Simulation summary

Compound, Symmetry, System, Functional, Volume per atom [Å³ per atom]
trigonal Pt2Co9Fe, "P3m1, trigonal", "biaxial ε∥ = +1%, (11-20) plane", DFT (PBEsol), 12